Simulation summary

DFT-r2SCAN run on YbCdPb (P63mc) finished: E_form = -0.47 eV/atom
r²SCAN+rVV10 run on orthorhombic KBi(IO₃)₄ (#18) finished: wavenumber of the lowest optical phonon at the Γ point = 40 cm-1, highest optical phonon frequency for q → 0 including the nonanalytic term = 809 cm-1, minimum eigenvalue of the static dielectric tensor = 12.40